Calculated properties

NbScO4 (No. 65), +1.2% equibiaxial strain in (010); MACE-MPA-0 (machine-learned potential); elastic strain energy: 5.428 meV/atom; average in-plane stress (σxx + σyy)/2 (tensile > 0): 5.749 GPa
Ba2SrSn3O9 (P4/mmm), -3% biaxial strain in the (001) plane; PET-MAD-S 1.6+D3(BJ) (machine-learned potential); elastic strain energy: 29.87 meV/atom; average in-plane stress (σxx + σyy)/2 (tensile > 0): -12.41 GPa
tausonite (TiSrO3), uniaxially strained by -3% along [111]; rigid-ion Morse (force field); elastic strain energy: 10.63 meV/atom; applied uniaxial stress (σ > 0 for tension): -9.441 GPa
InGa5Sc2N8 (P-42m), +2% uniaxial strain along [001], other dimensions held; PBEsol; elastic strain energy: 3.532 meV/atom; applied uniaxial stress (σ > 0 for tension): 4.516 GPa
Bi3SbTe6 (No. 8), -1% equibiaxial strain in (100); GFN1-xTB (tight binding); elastic strain energy: 1.136 meV/atom; average in-plane stress (σxx + σyy)/2 (tensile > 0): -0.602 GPa
AlGaIn2O6 (No. 187), +2.25% [0001] uniaxial strain, lateral dimensions fixed; PBEsol; elastic strain energy: 4.462 meV/atom; applied uniaxial stress (σ > 0 for tension): 6.141 GPa
Pb4SSeTe2 (No. 25), +1.6% equibiaxial strain in (010); GFN1-xTB (tight binding); elastic strain energy: 9.358 meV/atom; average in-plane stress (σxx + σyy)/2 (tensile > 0): 3.156 GPa
In6P5As (No. 6), +2% equibiaxial strain in (001); PET-OMAD-S (machine-learned potential); elastic strain energy: 8.421 meV/atom; average in-plane stress (σxx + σyy)/2 (tensile > 0): 2.513 GPa